Calculated properties

alpha-aluminum(III) oxide in R3̄c, C_O–N_O complex, charge +1, spin 1, about C1 symmetry, nucleus: O with 4 Al at 1.84 to 2.00 Å, 2.74 Å from the atom with the most spin | DFT-HSE06 (remark: the ground state is unsure) | a_iso(¹⁷O): -9.12 MHz | anisotropic part b of the ¹⁷O hyperfine interaction (A∥ = a_iso + 2b): -2.93 MHz | e²qQ/h for ¹⁷O: 2.41 MHz | electric field gradient asymmetry parameter: 0.30 | spin-up minus spin-down electron count in the atom's Voronoi cell: 0.033 electrons | PAW-sphere s spin population of the atom: 0.002 electrons
monoclinic hafnium(IV) oxide, As_O, charge 0, spin 1/2, on the O site with 3 Hf at a mean 2.08 Å, about C1 symmetry, nucleus: O with 3 Hf at 2.02 to 2.27 Å, 2.64 Å from the atom with the most spin | r2SCAN on HSE06 geometries (remark: this charge is never the stable one; in a test radical the isotropic part was over 25% off the all-electron value) | a_iso(¹⁷O): -22.9 MHz | anisotropic part b of the ¹⁷O hyperfine interaction (A∥ = a_iso + 2b): -11.5 MHz
α-quartz silicon(IV) oxide, Ge_Si–N_O complex, charge 0, spin 1/2, about C1 symmetry, nucleus: O with 1 Si at 1.62 Å and 1 Ge at 1.73 Å, 2.85 Å from the atom with the most spin | PBEsol on HSE06 geometries | a_iso(¹⁷O): -0.30 MHz | anisotropic part b of the ¹⁷O hyperfine interaction (A∥ = a_iso + 2b): -3.52 MHz | e²qQ/h for ¹⁷O: -6.18 MHz | spin-up minus spin-down electron count in the atom's Voronoi cell: 0.018 electrons
bixbyite In2O3 in Ia-3, Mg on In's site next to a vacancy of In, charge 0, spin 1, on the In site with 6 O at a mean 2.18 Å and the In site with 6 O at a mean 2.19 Å, about C1 symmetry, nucleus: O with 1 O at 1.21 Å, 1.21 Å from the atom with the most spin | PBEsol on HSE06 geometries | a_iso(¹⁷O): -17.9 MHz | anisotropic part b of the ¹⁷O hyperfine interaction (A∥ = a_iso + 2b): 39.3 MHz | e²qQ/h for ¹⁷O: -9.34 MHz | spin-up minus spin-down electron count in the atom's Voronoi cell: 0.878 electrons
beta-gallium sesquioxide, As_O, charge +2, spin 1/2, on the O site with 3 Ga at a mean 1.91 Å, about C1 symmetry, nucleus: O with 3 Ga at 1.86 to 1.96 Å, 2.66 Å from the atom with the most spin | PBEsol on HSE06 geometries (remark: this charge is never the stable one) | a_iso(¹⁷O): -35.7 MHz | anisotropic part b of the ¹⁷O hyperfine interaction (A∥ = a_iso + 2b): -12.5 MHz | e²qQ/h for ¹⁷O: 4.23 MHz | spin-up minus spin-down electron count in the atom's Voronoi cell: 0.085 electrons
ordered Hf₀.₅Zr₀.₅O₂ in Pc, Nᵢ, polar orthorhombic phase, Hf and Zr in alternate (001) planes, charge -2, spin 1/2, about C1 symmetry, nucleus: O with 1 N at 2.05 Å, 3 Zr at 2.12 to 2.75 Å and 1 Hf at 2.14 Å, part of the defect, 2.05 Å from the atom with the most spin | DFT-HSE06 (remark: this charge is never the stable one) | a_iso(¹⁷O): -88.9 MHz | anisotropic part b of the ¹⁷O hyperfine interaction (A∥ = a_iso + 2b): -33.9 MHz | spin-up minus spin-down electron count in the atom's Voronoi cell: 0.206 electrons | PAW-sphere s spin population of the atom: 0.011 electrons | N_p↑ − N_p↓ in the atom's PAW sphere: 0.174 electrons
wurtzite ZnO in P63mc, Cu on Zn's site next to N on O's site, charge +2, spin 1, about Cs symmetry, nucleus: O with 1 Cu at 1.85 Å and 3 Zn at 1.96 to 2.00 Å, 2.99 Å from the atom with the most spin, mean of 2 alike | DFT-HSE06 | a_iso(¹⁷O): -11.2 MHz | anisotropic part b of the ¹⁷O hyperfine interaction (A∥ = a_iso + 2b): -6.68 MHz | e²qQ/h for ¹⁷O: -1.11 MHz | electric field gradient asymmetry parameter: 0.33 | spin-up minus spin-down electron count in the atom's Voronoi cell: 0.071 electrons | PAW-sphere s spin population of the atom: 0.003 electrons